Simulation summary

Crystal  Symmetry  System  Functional  Remark  Result
pyridine adsorbed on TiN(111), with a full layer of O in the places of the next N  -  1.08 intact molecules per nm²  rev-vdW-DF2  not checked against measurements; an idealized termination; a bond of the surface opens  adsorption energy E_ads (negative = exothermic) -0.79 eV
Ru(C2H5)Cp(CO)2 adsorbed on Ru(0001) precovered with 5.0 C2H5 per nm²  -  in-plane cell area 1.59 nm²  rev-vdW-DF2  this method missed its lab check on clean surfaces; the layer rearranges into a higher form than its reference, and a lower one may exist; the search may have missed a lower arrangement of the layer  E_ads (negative if bound) -1.13 eV
the gas-phase dissociation GeMe3(CF3) → GeMe2(CF3) + CH3  -  -  r2SCAN-D4//ωB97X-D3(BJ)  not checked against measurements  D_0 3.21 eV
a-InGaZnO₄ cooled at a rate of 270 × 10¹² K/s  -  O atom (bonded to 1 In, 1 Ga and 1 Zn; 2.83 Å from the defect) at an O vacancy (charge +2; the missing O was bonded to 2 In and 1 Zn; nearest metals Zn at 2.0 Å, In at 2.5 Å, In at 2.6 Å, Zn at 2.8 Å and Zn at 3.0 Å)  HSE06 on r2SCAN geometries  such values missed their lab check; a learned potential made the glass; includes a lasting rearrangement of the glass  electric quadrupole coupling constant C_Q of the O-17 nucleus 6.05 MHz
gas-phase reaction La(vinyl)3 → LaH(vinyl)2 + C2H2  -  -  ωB97M-V//PBE0-D3(BJ)  not checked against measurements  heat of reaction at 298 K (ΔH, negative if exothermic) 191.9 kJ mol⁻¹; reaction Gibbs free energy at 298 K and 1 bar 155 kJ mol⁻¹; reaction Gibbs free energy at 500 K and 1 bar 128 kJ mol⁻¹; reaction Gibbs free energy at 700 K and 1 bar 99 kJ mol⁻¹
In_Ga point defect in suspended monolayer GaSe  -  -  rev-vdW-DF2  not checked against measurements  E_f^0 referenced to solid indium and solid gallium 0.27 eV
single copper atom adsorbed on the Al-terminated (11-1) facet of C2/m-structured CuAl  -  lowest-energy (1×1) reconstruction found, cell with β = 125°  RPBE  not checked against measurements; its lowest form is Cu on Al's site plus Al adatom; a lower form of the defect may exist; this form of the face wouldn't be stable in equilibrium  E_f^eff at 300 °C (relative to stoichiometric bulk) 0.45 eV
an isolated pair of neutral C and Zr atoms  -  lowest electronic state found, relative to the separate atoms  scalar-relativistic Hartree-Fock  not checked against measurements  E_int at R = 0.4 Å 986.0 eV; E_int at R = 0.45 Å 714.4 eV; E_int at R = 0.5 Å 531.1 eV; E_int at R = 0.6 Å 310.2 eV; E_int at R = 0.7 Å 185.7 eV; E_int at R = 0.8 Å 110.1 eV
Co (cobalt metal)  P6₃/mmc, no. 194  close-packed steps, alternately of type A and type B, between (0001) terraces, stepped (01-18) face without reconstruction, monolayer steps, 8.5 Å terrace width, two alternating step edges averaged  LDA on rescaled PBEsol geometries  the same calculation in r2SCAN+rVV10 missed its lab check  step energy per repeat unit along the edge 501 meV; formation energy per unit length of step edge 206.3 meV/Å
Si–Si bond cleavage by water in the Si cluster model Si(SiH₃)F₂-SiH₃ in the aqueous phase  -  associative mechanism, in pure water, 3 extra water molecules treated explicitly  ωB97M-V/SMD//B3LYP-D4  this method missed its lab check  gas-phase electronic component of the free-energy barrier at 25 °C 118.3 kJ mol⁻¹; implicit solvation contribution to the free energy barrier at 25 °C -85.1 kJ mol⁻¹; contribution of the zero-point energy change to the free energy of activation at 25 °C 0.7 kJ mol⁻¹; thermal enthalpy contribution to the Gibbs free energy of activation at 25 °C -2.1 kJ mol⁻¹; entropic contribution (−TΔS‡) to the Gibbs free energy of activation at 25 °C 47.5 kJ mol⁻¹
SiCl₃ adsorbed on the Ni/Si-terminated NiSi(111) surface  -  -  rev-vdW-DF2  -  net adsorbate charge (Bader partitioning of the electron density) -0.28 e; adsorbate-induced work function change, one adsorbate per 1.16 nm² 0.30 eV; highest harmonic vibrational frequency of the adsorbate 537 cm-1
He + F system (two neutral atoms in free space)  -  state: lowest found, energy reference: free atoms  scalar-relativistic LDA  not checked against measurements  E_int at R = 1.2 Å 1.311 eV; E_int at R = 1.3 Å 0.688 eV; E_int at R = 1.4 Å 0.319 eV; E_int at R = 1.5 Å 0.110 eV; E_int at R = 1.6 Å -0.002 eV; E_int at R = 1.8 Å -0.079 eV